Computed values

Calculations on Th2TiGeO8 (I-4m2, No. 119) with r2SCAN, quasi-harmonic to first order yield a r2SCAN-calculated average linear thermal expansivity at room temperature of 2.4 ×10⁻⁶ K⁻¹, a r²SCAN mean coefficient of linear thermal expansion (CLTE) between 300 and 1000 K of 3.3 ×10⁻⁶ K⁻¹ and a r2SCAN-calculated mean Grüneisen constant at room temperature of 0.54.
Calculations on barium hexafluorosilicate (R-3m, No. 166) with r2SCAN, quasi-harmonic to first order yield a r2SCAN-calculated average linear thermal expansivity at room temperature of 18.9 ×10⁻⁶ K⁻¹, a r2SCAN-calculated mean Grüneisen constant at room temperature of 1.38 and an αV BT (300 K, r²SCAN) of 3.37 MPa/K.
Calculations on RbOH (Cmc21) with r2SCAN+rVV10, quasi-harmonic to first order yield a r2SCAN-calculated average linear thermal expansivity at room temperature of 41.8 ×10⁻⁶ K⁻¹, a r2SCAN-calculated mean Grüneisen constant at room temperature of 1.78 and an αV BT (300 K, r²SCAN) of 3.35 MPa/K.
With r2SCAN+rVV10, quasi-harmonic to first order, we obtain for Cs2GeF6 (Fm-3m) a r2SCAN-calculated average linear thermal expansivity at room temperature of 42.5 ×10⁻⁶ K⁻¹ and a r2SCAN-calculated mean Grüneisen constant at room temperature of 1.45.